Simulation summary

tetragonal Fe<sub>2</sub>CaP<sub>2</sub> (I4/mmm) | DFT-r2SCAN | calculated band gap: 0.00 eV
chalcopyrite GaInP<sub>2</sub> (I-42d) | G0W0 with spin-orbit coupling | calculated band gap: 1.99 eV; vs observed: GaInP2 (phase not stated): band gap = 1.8 eV
hexagonal GST-225 | HSE06+D3 | calculated band gap: 0.26 eV; vs observed: optical gap = 0.5 eV (hexagonal)
Th4C2O (R-3m) | DFT-r2SCAN | calculated band gap: 0.00 eV
hexagonal ZnKP (P6<sub>3</sub>/mmc) | an optimally tuned hybrid with spin-orbit coupling | calculated band gap: 1.97 eV
monoclinic In<sub>2</sub>HgSe<sub>3</sub> (C2/m) | DD-r2SCANH with spin-orbit coupling | calculated band gap: 2.17 eV
tetragonal Gd<sub>2</sub>PbO<sub>2</sub> (I4/mmm) | DFT-HSE06 | calculated band gap: 0.00 eV
Ba2CaBi2 (Cmc21) | HSE06 with spin-orbit coupling | calculated band gap: 0.95 eV
rhombohedral strontium fluorosilicate (R-3m) | DFT-HSE06 | calculated band gap: 10.20 eV
Rh2Sn3 (P63/mmc) | DFT-r2SCAN | calculated band gap: 0.00 eV
orthorhombic Ru<sub>2</sub>Y<sub>7</sub>Te<sub>2</sub> (Imm2) | DFT-r2SCAN | calculated band gap: 0.00 eV
Mg4ZnSe5 (R3m) | DFT-HSE06 | calculated band gap: 2.97 eV